Computed values

tetragonal IrRu2HfB in P4/mmm; r2SCAN meta-GGA; DOS at the Fermi level 0.26 per eV per atom